When the gas-phase reaction [La(NHMe)3]2 → 2 La(NHMe)3 is calculated with a collision-limit estimate on ωB97M(2)//PBE0-D3(BJ) (remark: not checked against measurements), the upper-bound log10 k(p→∞) at 200 °C, with k in s⁻¹ is -4.7, the upper-bound log10 k(p→∞) at 300 °C, with k in s⁻¹ is -0.7 and the upper-bound log10 k(p→∞) at 400 °C, with k in s⁻¹ is 2.1.
We ran LAK on r²SCAN geometries on an In atom (neighbours O at 2.11, 2.15, 2.15, 2.19 and 2.25 Å; H at 2.17 Å; nearest metal Ga at 2.99 Å; 2.17 Å from the defect) at interstitial H (charge 0; as H on metal; nearest metals Zn at 1.9 Å, In at 2.2 Å, Ga at 2.2 Å, Ga at 3.1 Å and Ga at 3.3 Å) in amorphous 1:3:2 indium-gallium-zinc oxide (remark: a learned potential made the glass; the structure isn't a minimum in HSE06; the isotropic part lacks core polarization; this form is never the stable one in HSE06) and found that its Fermi contact term for ¹¹⁵In is -194 MHz, its ¹¹⁵In HFCC (smallest-magnitude principal component) is -188 MHz, its ¹¹⁵In A-tensor principal value (middle by absolute value) is -193 MHz and its ¹¹⁵In hyperfine interaction along the principal axis of strongest coupling is -200 MHz.
When V_Hf in AlHf [Cmcm] is calculated with PBEsol + transition-state theory with r²SCAN vibrations (remark: the same calculation in r2SCAN missed its lab check on diffusion in compounds), the log₁₀ of the defect's own diffusivity parallel to c (cm²/s, not multiplied by defect concentration) at 300 °C is -17.3.
When the model's 32 Al atoms bonded to five O in the amorphous Al2O3 in a stack of amorphous ZrO2 on an amorphous Al2O3 substrate is calculated with PBEsol on HSE06 geometries (remark: atoms' shifts narrowly missed their lab check; one small model of the interface; the frozen core made Al's shifts 12% off in test molecules), the mean initial-state Al 2p core-level shift (CLS), referenced to the average BE inside the a-Al2O3 is 0.12 eV, the minimum Al 2p binding-energy shift in the initial-state approximation, referenced to the mean line inside the amorphous Al2O3 layer is -0.36 eV and the maximum Al 2p binding-energy shift in the initial-state approximation, referenced to the mean in the amorphous Al2O3 interior is 0.76 eV.
When an isolated pair of neutral Li and Cs atoms (lowest electronic state found, head-on collision, by centre-of-mass energy) is calculated with scalar-relativistic Hartree-Fock (remark: not checked against measurements), the classical turning point at 1 eV is 2.643 Å, the classical turning point at 3 eV is 2.006 Å, the classical turning point at 10 eV is 1.533 Å, the classical turning point at 30 eV is 1.169 Å, the classical turning point at 100 eV is 0.809 Å and the classical turning point at 300 eV is 0.561 Å.
When the aqueous [NbF5(OH)]⁻ ion (octahedral, spin multiplicity 1) is calculated with B3LYP-D4/C-PCM with no outer waters, the harmonic frequency of the highest-energy normal mode is 3850 cm^-1.
We ran transition-state theory on r²SCAN+rVV10 on the reaction O-HfCl3* + H2O → O-HfCl2(OH)* + HCl (co-reactant's ligand exchange; following O-H* + HfCl4 → O-HfCl3* + HCl; the grafted Hf is bonded to two O and one OH of the surface) on hydroxylated ZrO2 (monoclinic) (001), 7.5 bridging OH/nm^2 (1.07 nm² simulation cell) (remark: this method missed its lab check on barriers; a higher saddle may lie on the way; a lower path may exist; other bonds change too; the barrier may be largely the molecule's release from another site; the products lie above the transition state) and found that its log10 of the rate in s⁻¹ per unoccupied site for gas-phase reactant at 1 Torr crossing the barrier at 300 °C is 3.3, its log10 of the rate in s⁻¹ per unoccupied site for gas-phase reactant at 1 Torr crossing the barrier at 400 °C is 2.9, its log10(k/s⁻¹) from the adsorbed state at 100 °C is 0.0, its log10(k/s⁻¹) from the adsorbed state at 200 °C is 2.5, its log10(k/s⁻¹) from the adsorbed state at 300 °C is 4.2 and its log10(k/s⁻¹) from the adsorbed state at 400 °C is 5.3.
When an H atom (of a hydroxyl; nearest O at 0.990 and 1.61 Å; its O has Zn at 2.01 Å (which has 4 O), In at 2.17 Å (5 O), Zn at 2.32 Å (5 O)) at interstitial H (charge +1; as a hydroxyl; nearest metals Zn at 2.4 Å, Zn at 2.4 Å, In at 2.5 Å, Zn at 2.8 Å and In at 2.9 Å) in amorphous 5:1:6 indium-gallium-zinc oxide is calculated with HSE06 on r²SCAN geometries (remark: such values missed their lab check, which had only other elements; a learned potential made the glass), the C_Q (e²qQ/h) of ²H is 0.214 MHz and the quadrupolar asymmetry parameter ηQ is 0.07.
We ran ωB97X-D3(BJ) on the homogeneous gas reaction in which Zn(CH3)2 and BH3 swap ligands to yield ZnH(CH3) and BH2CH3 and found that its Zn-H bond length in the first product (bond formed by the reaction) is 1.54 Å, its Zn-H Mayer BO (bond formed, product 1) is 0.94, its first product's Hirshfeld charge on zinc is 0.41 e, its length of the new boron–carbon bond in the second reaction product is 1.56 Å, its B–C Mayer bond order in the second product (new bond) is 1.16 and its charge on the boron centre in the second product by Hirshfeld partitioning is 0.18 e.
When an O atom (bonded to 2 In and 1 Ga at 1.83 to 2.11 Å) in amorphous InGaZnO4 (cooled at 3 K/ps) (defect-free, quenched sample 1) is calculated with r²SCAN with semicore states (remark: such values missed their lab check; a learned potential made the glass), the C_Q(¹⁷O) is 5.45 MHz.
We ran r2SCAN meta-GGA on an O atom (bonded to 1 In and 2 Ga; 3.07 Å from the defect) at an O vacancy holding two H (charge 0; as two H on metals; the missing O was bonded to 4 Ga; nearest metals Ga at 1.6 Å, Ga at 2.1 Å, Ga at 2.3 Å, Ga at 2.3 Å and Ga at 3.2 Å) in amorphous In-Ga oxide (In:Ga = 1:2) (remark: such values missed their lab check; a learned potential made the glass) and found that its C_Q(¹⁷O) is 5.24 MHz and its quadrupolar asymmetry parameter ηQ is 0.72.
We ran LC-ωPBE-D3(BJ)/SMD//B3LYP-D4 on the aqueous oxidation of the Si-Si bond of SiH3-SiH3 (a cluster model of silicon) by H2O2 with HF (3 further explicit waters, etchant at 1 mol/L, its parts already together, one-step oxidation) (remark: this method missed its lab check) and found that its relative Gibbs energy of the pre-reactive complex (25 °C, separated reactants as zero) is 24.7 kJ mol⁻¹, its Gibbs energy of the transition state relative to the separated reactants (2 Si-O bonds form, Si-Si breaks, O-O breaks and 4 H transfers, 25 °C) is 151.6 kJ/mol and its product-complex free energy at 25 °C, referenced to the free reactants is -473.1 kJ mol⁻¹.